According to DFT-r2SCAN, a neutral Pt vacancy in MoPtNi4 (space group F-43m) (24-atom cell) has a mean radial shift ⟨Δr⟩ of the defect's first neighbours (negative if inward) of -0.014 Å and a maximum host-atom displacement of 0.028 Å.

At the r2SCAN+D3(BJ) level, a neutral vacancy on the Pt sublattice (V_{Pt}) in PtSnSSe3 (space group P3m1, No. 156) (24-atom simulation cell) shows a mean radial shift ⟨Δr⟩ of the defect's first neighbours (negative if inward) of -0.110 Å and a maximum host-atom displacement of 0.791 Å.

At the DFT-r2SCAN level, a neutral Y vacancy (3-fold site) in Y5Ni2As (space group Fmmm) (32-atom cell) shows a mean radial shift ⟨Δr⟩ of the defect's first neighbours (negative if inward) of 0.118 Å and a maximum host-atom displacement of 1.084 Å.

According to DFT-r2SCAN, a neutral vacancy on the Mg sublattice (V_{Mg}) in MnMg2Se3 (space group Cm, No. 8) (30-atom simulation cell) (remark: not the ground state) has a mean radial shift ⟨Δr⟩ of the defect's first neighbours (negative if inward) of -0.003 Å and a maximum host-atom displacement of 0.084 Å.